DFT results

oxygen vacancy in amorphous gallium–zinc oxide (Ga:Zn atomic ratio 1:5), 150-atom model no. 3 by HISS (remark: a learned potential made the glass; not checked against measurements) => +2/0 transition level depth below the conduction band edge, from the global-minimum site of each charge state 0.68 eV
an O vacancy in amorphous In-Zn oxide (In:Zn = 1:5), 150-atom sample no. 6 by r2SCAN (remark: a learned potential made the glass; not checked against measurements; the RPA puts such levels lower in energy; corrected for the glass's own relaxation) => +2/0 transition level depth below the conduction band edge, from the global-minimum site of each charge state -0.49 eV
(OH)_N in free-standing monolayer h-BN by dielectric-dependent range-separated hybrid r2SCAN (remark: the conduction band edge is a weakly bound state; such values missed their lab check) => (0/2+) level's depth below the conduction band minimum 6.66 eV
nitrogen substituting for oxygen in amorphous indium zinc oxide with In:Zn = 1:3, site: O, original coordination: 4 Zn (1.92, 1.96, 1.99, 2.02 Å) by HSE06 (remark: a learned potential made the glass; not checked against measurements, and a related check on crystals missed; a single hole may be bound too weakly; one site in one model) => (0/+) level's depth below the conduction band minimum 0.08 eV, (-/0) level's depth below the conduction band minimum 0.30 eV, (0/+) level relative to the valence band maximum 2.00 eV, (-/0) level relative to the valence band maximum 1.78 eV